Calculated properties

bare W(110) surface, reaction LaCp3 → C15H14La* + H* (by C-H scission; LaCp3 = tris(cyclopentadienyl)lanthanum) at a full inhibitor layer of (dimethylamino)trimethylsilane (bound by SiMe3(NMe2) → SiC5H14N* + ½ H2; 2.0 per nm²), less one molecule per cell,, 1.48 nm² cell / rev-vdW-DF2//r2SCAN+rVV10 (remark: not checked against measurements; a higher saddle may lie on the way; an unconfirmed saddle) / E<sub>TS</sub> relative to the separated reactants -1.73 eV / ΔE‡ (from the adsorbed state) 0.53 eV / shift of the transition-state energy by the inhibitor, inhibited less uninhibited surface, each at its best site 1.23 eV
bare Ru(0001), reaction HfCp2Me2 → C12H15Hf* + H* (by C-H scission; HfCp2Me2 = bis(cyclopentadienyl)dimethylhafnium) at a full inhibitor layer of aniline (bound by aniline → C6H6N* + ½ H2; 1.9 per nm²), less one molecule per cell,, 1.57 nm² cell / rev-vdW-DF2//r2SCAN+rVV10 (remark: not checked against measurements) / E<sub>TS</sub> relative to the separated reactants -0.69 eV / ΔE‡ (from the adsorbed state) 0.63 eV / shift of the transition-state energy by the inhibitor, inhibited less uninhibited surface, each at its best site 0.34 eV / ΔE, separated reactants → adsorbed products -1.66 eV
a-SiO<sub>2</sub> (4.1 OH/nm²) bearing O-Ru(EtCp)* formed by O-H* + Ru(EtCp)(NC4H4) → O-Ru(EtCp)* + C4H4NH, reaction Ru(EtCp)* + H2 → RuH* + EtCpH, 1.45 nm² cell / ωB97M-V//r2SCAN+rVV10 (remark: not checked against measurements; one patch of a glass that a learned potential made; the precursor's own reaction is doubtful; the reference surface relaxed to a lower form; the slab has a lower form) / reaction energy to the fully separated products, referenced to the separated reactants 3.88 eV / E(separated products) − E(separated reactants), with the surface annealed 2.64 eV
bare TiN(100), tricarbonyl(trimethylenemethane)ruthenium adsorbed on a full inhibitor layer of pentanenitrile (bound by BuCN → C5H8N* + ½ H2; 2.8 per nm²), 1.78 nm² cell, gas at 10 Pa / transition-state theory on optB88-vdW//r2SCAN+rVV10 (remark: not checked against measurements; its electronic state is in doubt; with estimated vibrations) / log10 of the fractional coverage of physisorbed or chemisorbed intact molecules in equilibrium with the gas at 250 °C, not counting reactions -5.4
(2×1) oxygen-covered Mo(110) surface (½ ML in threefold sites), reaction Hf(NMe2)4 → C8H23HfN4* + H* (by C-H scission, on the surface's metal atoms; Hf(NMe2)4 = tetrakis(dimethylamido)hafnium) at a full inhibitor layer of (dimethylamino)trimethylsilane (bound by SiMe3(NMe2) → SiC3H9* + C2H6N*; 1.1 per nm²), 1.82 nm² cell / r2SCAN+rVV10 (remark: the inhibitors move aside, over an unknown barrier) / transition-state Bader charge of the reacting Mo atom 0.69 e / transition-state Bader charge of the reacting C atom 0.29 e / transition-state Bader charge of the reacting H atom -0.26 e
model native oxide of Mo: a-MoO<sub>3</sub>, 4.1 OH nm⁻², reaction [C2H5O]* + HfCl4 → Cl* + [C2H5O]HfCl3 at a full inhibitor layer of ethanol (bound by EtOH + OH* → C2H5O* + H2O; 3.4 per nm²), less one molecule per cell,, 1.46 nm² cell, gas at 10 Pa / transition-state theory on r2SCAN+rVV10 (remark: not checked against measurements; in the adsorbed product the ligand only bridges to the surface; no saddle was found; one patch of a glass that a learned potential made; other bonds change too; the product can fall back, so it assumes a further step that takes 1 s; the products lie above the transition state; with estimated vibrations) / log10 of the net rate per site in s⁻¹ at 150 °C, for this reaction in the absence of competing ones 0.9 / log10 of the net rate per site in s⁻¹ at 250 °C, for this reaction in the absence of competing ones 2.2 / log10 of the net rate per site in s⁻¹ at 350 °C, for this reaction in the absence of competing ones 3.9
bare Cu(111) surface, reaction Ru(tmm)(CO)3 → Ru(tmm)(CO)2* + CO* (Ru(tmm)(CO)3 = tricarbonyl(trimethylenemethane)ruthenium) at a full inhibitor layer of p-toluidine (bound by toluidine → C7H8N* + ½ H2; 4.0 per nm²), less one molecule per cell,, 1.48 nm² cell, gas at 10 Pa / transition-state theory on r2SCAN+rVV10 (remark: not checked against measurements; from a constrained structure, not a true saddle; the inhibitors move aside, over an unknown barrier; the top may be a constrained point on the way into the layer; with estimated vibrations) / activation energy of the reaction from the adsorbed state, from the local Arrhenius slope at 250 °C 0.59 eV / log10 A (s⁻¹), reaction from the adsorbed state, 250 °C 12.1 / log10 of the rate constant from the adsorbed state in s⁻¹ at 250 °C 6.4 / log k<sub>b</sub> (base 10, backward reaction, s⁻¹) at 250 °C 3.8 / log10(r<sub>fwd</sub> / s⁻¹) per site at 250 °C, reverse reaction neglected -2.0
a-HfO<sub>2</sub> with an OH site density of 6.7 sites/nm², reaction C4H11O3Si* + H* → Si(nBu)(OH)3 at a full inhibitor layer of butyltrihydroxysilane (bound by Si(nBu)(OH)3 + OH* → SiC4H11O3* + H2O; 4.2 per nm²), 1.19 nm² cell / HSE06-D3(BJ)//r2SCAN+rVV10 (remark: r2SCAN+rVV10 missed its lab check on layers' densities and losses; one patch of a glass that a learned potential made; the reference surface relaxed to a lower form) / kinetic barrier 0.87 eV / energy of reaction to the adsorbed products 0.31 eV / overall reaction energy to the desorbed, non-interacting products 2.44 eV / gaseous product desorption energy 2.14 eV
clean (110)-oriented NiAl surface, reaction [C4H9S]* + Hf(NMe2)4 → NMe2* + [C4H9S]Hf(NMe2)3 (Hf(NMe2)4 = tetrakis(dimethylamido)hafnium) at a full inhibitor layer of butanethiol (bound by BuSH → C4H9S* + ½ H2; 6.5 per nm²), 0.92 nm² cell / optB88-vdW//r2SCAN+rVV10 (remark: not checked against measurements; a surface atom is drawn up, over an unknown barrier) / ΔE, separated reactants → adsorbed products 0.70 eV
amorphous WO3 with 4.1 OH per nm² (a model of tungsten's native oxide), carrying the product of O-H* + Ru(dmpd)2 → O-Ru(dmpd)* + Hdmpd, reaction Ru(dmpd)* + H2 → RuH* + Hdmpd, 1.46 nm² cell / r2SCAN+rVV10 (remark: not checked against measurements; a structure isn't fully relaxed; one patch of a glass that a learned potential made; the precursor's own reaction is doubtful) / reaction energy to the fully separated products, referenced to the separated reactants 3.47 eV / gaseous product desorption energy 3.85 eV
Si(100)-(2×1), with one H on each dimer atom, carrying the product of Ru(PhEt)(Et-chd) → Ru(PhEt)* + Et-chd, H2 adsorbed, 1.18 nm² cell / optB88-vdW//r2SCAN+rVV10 (remark: not checked against measurements; the precursor's own reaction is doubtful) / molecular adsorption energy (negative if bound) -0.11 eV
β-Si3N4(0001) with 6.0 OH and 6.0 NH per nm², carrying the product of O-H* + Ru(EtCp)(NC4H4) → O-Ru(EtCp)* + pyrrole, reaction Ru(EtCp)* + H2 → RuH* + EtCpH, 1.50 nm² cell / r2SCAN+rVV10 (remark: not checked against measurements; other bonds change too; the slab has a lower form) / ΔE, separated reactants → adsorbed products -0.62 eV / reaction energy to the fully separated products, referenced to the separated reactants 2.37 eV / gaseous product desorption energy 3.00 eV
OH-covered wurtzite CoO(0001) (5.7 bridging OH/nm²) as a model for the native oxide on Co, reaction Mo(C6H6)2 → C12H11Mo* + H* (by C-H scission), 1.40 nm² cell / optB88-vdW//r2SCAN+rVV10 (remark: r2SCAN+rVV10 missed its lab check on barriers; a lower path may exist; a structure isn't fully relaxed; this method nearly closes the oxide's gap) / E<sub>TS</sub> relative to the separated reactants 0.73 eV
bare CoSi2(111), ending in a Si-Co-Si trilayer, full inhibitor layer of aniline (bound by aniline → C6H6N* + H*), 1.10 nm² cell, 3.6 molecules per nm² / RPBE//r2SCAN+rVV10 (remark: r2SCAN+rVV10 missed its lab check on layers' densities and losses) / average ΔE of reaction per molecule -0.01 eV
bare Cu(111) surface relative to amorphous SiO<sub>2</sub> with 4.1 OH nm⁻², initial uptake of dimethylbis(methylcyclopentadienyl)hafnium with no inhibitor, precursor at 10 Pa / transition-state theory on rev-vdW-DF2//r2SCAN+rVV10 (no better than guessing on published processes) (remark: this method missed its lab check on sticking probabilities; first steps on ideal surfaces, not a film's selectivity; one patch of a glass that a learned potential made; the limits are for a further step that takes 1 s or no time; the slab has a lower form; this approach missed its lab check on selectivity; uptake on Cu(111) may be too high) / lower bound on log10 of the ratio of uptake rates, Cu(111) to SiO<sub>2</sub>, at 150 °C -8.3 / lower bound on log10 of the ratio of uptake rates, Cu(111) to SiO<sub>2</sub>, at 250 °C -6.4 / lower bound on log10 of the ratio of uptake rates, Cu(111) to SiO<sub>2</sub>, at 350 °C -5.0 / upper bound on log10 of the uptake-rate ratio, Cu(111) to SiO<sub>2</sub>, at 150 °C -5.1 / upper bound on log10 of the uptake-rate ratio, Cu(111) to SiO<sub>2</sub>, at 250 °C -4.2 / upper bound on log10 of the uptake-rate ratio, Cu(111) to SiO<sub>2</sub>, at 350 °C -3.5
hydroxylated (-111) surface of monoclinic ZrO<sub>2</sub>, with 4.5 bridging OH groups per nm², tetrakis(dimethylamido)hafnium adsorbed on a full inhibitor layer of acetic acid (bound by AcOH + OH* → C2H3O2* + H2O; 4.5 per nm²), 1.33 nm² cell / r2SCAN+rVV10 (remark: not checked against measurements) / molecular adsorption energy (negative if bound) -0.88 eV
O-Mo(NtBu)2(NMe2)* on amorphous Ta<sub>2</sub>O<sub>5</sub> (4.7 OH nm⁻²) formed from (tBuN)2(NMe2)2Mo and O-H* by HNMe2 elimination, H2 adsorbed, 1.27 nm² cell / HSE06-D3(BJ)//r2SCAN+rVV10 (remark: not checked against measurements; one patch of a glass that a learned potential made; the reference surface relaxed to a lower form; the slab has a lower form) / molecular adsorption energy (negative if bound) -0.08 eV
bare Pt(111) surface, reaction [C4H9O3P]H* + MoO2Cl2 → [C4H9O3P]MoO2Cl* + HCl at a full inhibitor layer of butylphosphonic acid (bound by BuPO3H2 → PC4H10O3* + ½ H2; 4.8 per nm²), 1.67 nm² cell, gas at 10 Pa / transition-state theory on r2SCAN+rVV10 (remark: not checked against measurements; a chelated product may be lower; with estimated vibrations) / log10 of the net rate per site in s⁻¹ at 250 °C, for this reaction in the absence of competing ones -2.2 / log10 of the net rate per site in s⁻¹ at 400 °C, for this reaction in the absence of competing ones -1.8 / log10 of the net rate per site in s⁻¹ at 550 °C, for this reaction in the absence of competing ones -1.5
bare Co(0001), reaction [C2H3O2]* + HfCl4 → Cl* + [C2H3O2]HfCl3* at a full inhibitor layer of acetic acid (bound by AcOH → C2H3O2* + ½ H2; 6.8 per nm²), 1.47 nm² cell, gas at 10 Pa / transition-state theory on optB88-vdW//r2SCAN+rVV10 (remark: not checked against measurements; from a constrained structure, not a true saddle; the top may be a constrained point on the way into the layer; with estimated vibrations) / log k<sub>b</sub> (base 10, backward reaction, s⁻¹) at 250 °C 6.3